{"compound": "amorphous TiO2 with 4.1 OH per nm²", "system": "reaction HfCl4 → HfCl3* + Cl*, 1.46 nm² cell", "method": "ωB97M-V//r²SCAN+rVV10", "remark": "r2SCAN+rVV10 missed its lab check on barriers; one patch of a glass that a learned potential made", "transition-state energy relative to the adsorbed state [eV]": 0.67, "transition-state energy relative to the separated reactants [eV]": -1.54}
{"compound": "otherwise clean mixed-dimer InP(001)-(2×4) surface", "system": "reaction H* + H* → H2(g) (recombinative desorption) at the two atoms of one dimer (In-H and P-H), periodic surface cell, 2.77 nm²", "method": "r²SCAN+rVV10", "remark": "this method missed its lab check on barriers", "activation energy [eV]": 1.34, "Ea,rev (from adsorbed products) [eV]": 1.05}
{"compound": "OH-terminated amorphous Ta₂O₅ (4.7 OH nm⁻²)", "system": "reaction O-H* + RuCpEt(CO)2 → O-Ru(C5H5)(CO)2* + C2H6 (RuCpEt(CO)2 = dicarbonyl(cyclopentadienyl)(ethyl)ruthenium), simulation cell cross-section 1.27 nm²", "method": "HSE06-D3(BJ)//r²SCAN+rVV10", "remark": "r2SCAN+rVV10 missed its lab check on barriers; one patch of a glass that a learned potential made; the slab has a lower form", "transition-state energy relative to the adsorbed state [eV]": 1.17, "transition-state energy relative to the separated reactants [eV]": -0.17}
{"compound": "bare Ru(0001)", "system": "reaction Si(nPr)(OMe)3 → C6H15O3Si* + H* (by C-H scission; Si(nPr)(OMe)3 = trimethoxy(propyl)silane), 1.01 nm² cell", "method": "optB88-vdW//r²SCAN+rVV10", "remark": "r2SCAN+rVV10 missed its lab check on barriers", "transition-state energy relative to the adsorbed state [eV]": 0.65, "transition-state energy relative to the separated reactants [eV]": -0.93}
{"compound": "hydroxylated α-Al₂O₃(0001) surface (15.3 bridging OH nm⁻²)", "system": "reaction O-H* + Ta(NMe2)5 → O-Ta(NMe2)4* + HNMe2 (first ligand exchange), periodic surface cell, 1.37 nm²", "method": "r²SCAN+rVV10", "remark": "this method missed its lab check on barriers", "forward reaction barrier from the adsorbed state [eV]": 1.28, "transition-state energy relative to the separated reactants [eV]": 0.38, "Ea,rev (from adsorbed products) [eV]": 0.09}
{"compound": "bare Cu(111) slab", "system": "reaction CF3C2H4SH → C3H4F3S* + H* (by S-H scission), simulation cell cross-section 0.88 nm²", "method": "RPBE//r²SCAN+rVV10", "remark": "r2SCAN+rVV10 missed its lab check on barriers", "transition-state energy relative to the adsorbed state [eV]": 0.55, "transition-state energy relative to the separated reactants [eV]": 0.75}
{"compound": "Si(111), with one H on each top Si atom", "system": "etch step (*Si)SiH2F → *SiF + SiH2(g) (SiH2 leaving), 1.15 nm² cell", "method": "r²SCAN+rVV10", "remark": "this method missed its lab check on barriers; the products lie above the transition state; the saddle covers only part of the step", "activation energy [eV]": 2.56}
{"compound": "SiO₂(101) surface (α-cristobalite) bearing 4.9 OH/nm² as single silanols", "system": "reaction O-H* + CoCp2 → O-Co(C5H5)* + CpH (first ligand exchange), periodic surface cell, 1.63 nm²", "method": "r²SCAN+rVV10", "remark": "this method missed its lab check on barriers; a higher saddle may lie on the way; a spin crossing wasn't calculated", "forward reaction barrier from the adsorbed state [eV]": 1.16, "transition-state energy relative to the separated reactants [eV]": 0.42, "Ea,rev (from adsorbed products) [eV]": 0.78}
{"compound": "hydrogen-passivated germanium (001) surface with 2×1 periodicity", "system": "reaction H* + H* → H2(g) (recombinative desorption) at the two atoms of one dimer (Ge-H and Ge-H), periodic surface cell, 2.56 nm²", "method": "rev-vdW-DF2//r²SCAN+rVV10", "remark": "r2SCAN+rVV10 missed its lab check on barriers", "activation energy [eV]": 1.83, "Ea,rev (from adsorbed products) [eV]": 0.92}
{"compound": "OH-terminated amorphous HfO₂ (6.7 OH nm⁻²)", "system": "reaction PH3 → PH2* + H*, simulation cell cross-section 1.19 nm²", "method": "rev-vdW-DF2//r²SCAN+rVV10", "remark": "r2SCAN+rVV10 missed its lab check on barriers; a lower path may exist; one patch of a glass that a learned potential made; other bonds change too", "transition-state energy relative to the adsorbed state [eV]": 1.93, "transition-state energy relative to the separated reactants [eV]": 1.42}
{"compound": "stepped 4H-SiC(0001) surface with bilayer steps, H-terminated except at the reaction site", "system": "reaction SiF4(g) → SiF3* + F* (dissociative adsorption) at two neighbouring atoms of a step's edge (bare C and bare C), periodic surface cell, 2.62 nm²", "method": "HSE06-D3(BJ)//r²SCAN+rVV10", "remark": "r2SCAN+rVV10 missed its lab check on barriers; a barrierless path may exist; a spin crossing wasn't calculated", "forward reaction barrier from the adsorbed state [eV]": 1.59, "transition-state energy relative to the separated reactants [eV]": 1.31, "backward reaction barrier [eV]": 2.37, "overall energy barrier (largest rise from any state to a later one) [eV]": 1.59}
{"compound": "bare W(110)", "system": "reaction [C2H3O2]* + WCl5 → Cl* + [C2H3O2]WCl4* at a full inhibitor layer of acetic acid (bound by AcOH → C2H3O2* + ½ H2; 7.4 per nm²), less one molecule per cell,, 1.48 nm² cell", "method": "r²SCAN+rVV10", "remark": "not checked against measurements; a structure isn't fully relaxed; from a constrained structure, not a true saddle; the adsorbed precursor is ionized, so this holds only at about one per cell; the true top may be higher", "transition-state energy relative to the adsorbed state [eV]": 2.16}
{"compound": "otherwise uncovered (10-10) surface of GaN", "system": "reaction NH2* → NH* + H* (decomposition of an adsorbed fragment; the group's H moves to a surface N atom that is three or more bonds from its site, and its N atom bonds to a surface Ga atom that is two bonds from its site) at two bonded surface atoms (Ga-NH2 and N-H), periodic surface cell, 1.32 nm²", "method": "HSE06-D3(BJ)//r²SCAN+rVV10", "remark": "r2SCAN+rVV10 missed its lab check on barriers", "reaction barrier starting from an intermediate, E_act [eV]": 1.55, "backward reaction barrier [eV]": 1.16}
{"compound": "OH-terminated a-MoO₃ (4.1 OH/nm²) as a model for molybdenum native oxide", "system": "reaction O-H* + HfCp2Cl2 → O-Hf(C5H5)Cl2* + CpH (HfCp2Cl2 = dichlorobis(cyclopentadienyl)hafnium), simulation cell cross-section 1.46 nm²", "method": "r²SCAN+rVV10", "remark": "this method missed its lab check on barriers; from a constrained structure, not a true saddle; one patch of a glass that a learned potential made", "transition-state energy relative to the adsorbed state [eV]": 1.12, "transition-state energy relative to the separated reactants [eV]": 0.09}
{"compound": "bare Mo(110) slab", "system": "reaction Mo(NMe2)4 → C8H23MoN4* + H* (by C-H scission; Mo(NMe2)4 = tetrakis(dimethylamido)molybdenum) at a full inhibitor layer of aniline (bound by aniline → C6H6N* + ½ H2; 2.6 per nm²), less one molecule per cell,, simulation cell cross-section 1.54 nm²", "method": "optB88-vdW//r²SCAN+rVV10", "remark": "not checked against measurements; its electronic state is in doubt", "transition-state energy relative to the adsorbed state [eV]": 0.68}
{"compound": "Si₀.₅Ge₀.₅(100)-(2×1), with one H on each dimer atom", "system": "etch step (*Ge)2Ge(OH)2 + H2O(g) + H2O(g) → (*Ge)Ge(OH)3 + *GeH + H2O(g) (H2O breaking the Ge-Ge back bond, with a second H2O as the proton's relay; once the site has reacted with 1 H2O), 1.22 nm^2 surface supercell", "method": "rev-vdW-DF2//r²SCAN+rVV10", "remark": "r2SCAN+rVV10 missed its lab check on barriers; a lower path may exist; one random arrangement of the alloy", "intrinsic barrier from the adsorbed state [eV]": 2.15, "transition-state energy relative to the separated reactants [eV]": 1.16, "reverse activation barrier relative to the adsorbed products [eV]": 1.26}
{"compound": "a-Si₃N₄ with an areal density of 4.3 per nm² for NH₂ and 4.3 per nm² for NH", "system": "reaction AlH3(NMe3) → AlH3* + NMe3 (AlH3(NMe3) = trihydrido(trimethylamine)aluminium), simulation cell cross-section 1.16 nm²", "method": "ωB97M-V//r²SCAN+rVV10", "remark": "r2SCAN+rVV10 missed its lab check on barriers; its edge-sharing tetrahedra may be unusually reactive; one patch of a glass that a learned potential made; the saddle may be that of another motion; the slab has a lower form", "transition-state energy relative to the adsorbed state [eV]": 0.44, "transition-state energy relative to the separated reactants [eV]": -0.71}
{"compound": "clean GaP(110)", "system": "reaction Be (adatom) + Ga (top layer) → Be (top layer) + Ga (adatom) (an adatom's exchange into the top layer), 1.25 nm² cell", "method": "RPBE//r²SCAN+rVV10", "remark": "not checked against measurements", "reaction barrier starting from an intermediate, E_act [eV]": 0.66, "reverse barrier relative to an intermediate state [eV]": 1.73}
{"compound": "α-AlF3(01-12) at its fivefold site", "system": "ligand transfer F* + BBr3 → Br* + BFBr2, which hands Br to a top Al atom (originally bonded to 5 F), 1.92 nm² cell", "method": "rev-vdW-DF2//r²SCAN+rVV10", "remark": "r2SCAN+rVV10 missed its lab check on barriers; a lower path may exist", "intrinsic barrier from the adsorbed state [eV]": 0.53, "transition-state energy relative to the separated reactants [eV]": -0.32, "reverse activation barrier relative to the adsorbed products [eV]": 0.72}
{"compound": "MgF₂(110)", "system": "ligand transfer F* + SiHCl(CH3)2 → Cl* + SiHF(CH3)2, which hands Cl to a top Mg atom (originally bonded to 5 F), 1.58 nm^2 surface supercell", "method": "RPBE//r²SCAN+rVV10", "remark": "r2SCAN+rVV10 missed its lab check on barriers", "intrinsic barrier from the adsorbed state [eV]": 0.91, "transition-state energy relative to the separated reactants [eV]": 0.79, "reverse activation barrier relative to the adsorbed products [eV]": 0.30}
{"compound": "clean Si(001)-(2×1) surface", "system": "reaction Sn (adatom) + Si (top layer) → Sn (top layer) + Si (adatom) (an adatom's exchange into the top layer), periodic surface cell, 2.36 nm²", "method": "HSE06-D3(BJ)//r²SCAN+rVV10", "remark": "not checked against measurements; a bare dimer is flat rather than buckled in some state; a structure isn't fully relaxed; its electronic state is in doubt", "activation energy [eV]": 1.36, "backward reaction barrier [eV]": 1.13, "overall energy barrier (largest rise from any state to a later one) [eV]": 1.37}
{"compound": "bare Pt(111) slab", "system": "reaction HfCpCl3 → HfCl3* + C5H5* (HfCpCl3 = trichloro(cyclopentadienyl)hafnium), simulation cell cross-section 1.07 nm²", "method": "rev-vdW-DF2//r²SCAN+rVV10", "remark": "r2SCAN+rVV10 missed its lab check on barriers; a lower path may exist; its electronic state is in doubt; the saddle covers only part of the step", "transition-state energy relative to the adsorbed state [eV]": 0.67, "transition-state energy relative to the separated reactants [eV]": -0.81}
{"compound": "Cu2O(100) with 5.6 bridging OH per nm² (a model of copper's native oxide)", "system": "reaction C2H3O2* + H2 → AcOH + H* at a full inhibitor layer of acetic acid (bound by AcOH + OH* → C2H3O2* + H2O; 5.6 per nm²), 1.43 nm² cell", "method": "rev-vdW-DF2//r²SCAN+rVV10", "remark": "r2SCAN+rVV10 missed its lab check on layers' densities and losses; a lower path may exist; the reference surface relaxed to a lower form", "transition-state energy relative to the adsorbed state [eV]": 0.85, "transition-state energy relative to the separated reactants [eV]": 0.82}
{"compound": "clean AlN(10-10)", "system": "reaction Al(CH3)3(g) → Al(CH3)2* + CH3* (dissociative adsorption; Al(CH3)2 goes to the N atom and CH3 to the Al atom) at two bonded surface atoms (bare Al and bare N), 1.23 nm² cell", "method": "r²SCAN+rVV10", "remark": "this method missed its lab check on barriers", "forward reaction barrier from the adsorbed state [eV]": 0.07, "transition-state energy relative to the separated reactants [eV]": -2.94, "backward reaction barrier [eV]": 0.17}